Calculated properties

compound, system, functional, remark, thermochemical reaction threshold ΔE(0 K) [eV]
gas-phase dissociative ionization e⁻ + AlCl2(iPr-amd) → AlCl(iPr-amd) + Cl⁺ + 2 e⁻, "iPr-amd: N,N'-diisopropylacetamidinato", B2GP-PLYP-D3(BJ)//ωB97X-D3(BJ), not checked against measurements, 18.25
the gas-phase dissociative electron attachment e⁻ + BMe2(OPh) → BMe2 + OPh⁻, -, B2GP-PLYP-D3(BJ)//ωB97X-D3(BJ), not checked against measurements, 2.80